DFT results

Q: What does HSE06 give for the S$_{\mathrm{O}}$–F$_{\mathrm{i}}$ center in monoclinic hafnia (charge 0, spin 1/2, on the O site with 3 Hf at a mean 2.08 Å, about C1 symmetry, nucleus: Hf with 6 O at 2.12 to 2.31 Å, 1 F at 2.24 Å and 1 S at 2.45 Å, 2.45 Å from the atom with the most spin) (remark: this charge is never the stable one; the isotropic part lacks core polarization)?
A: The principal ¹⁷⁷Hf hyperfine value (smallest in size) is 13.6 MHz, the principal ¹⁷⁷Hf hyperfine value (middle in size) is 14.4 MHz and the principal ¹⁷⁷Hf hyperfine value (largest in size) is 21.0 MHz.